Compound & Symmetry & Case & Theory & Density of states within about 0.4 eV of the Fermi level [states/eV per atom] \\
\hline
Si2CGe & P3m1 & P substituting for C, 1 in 9 & PBE+D3(BJ) & 0.146 \\
NiPtSi & F$\bar{4}$3m, No. 216 & Cu on the Pt site ($\mathrm{Cu_{Pt}}$), 1 in 8 & GGA-PBEsol & 0.476 \\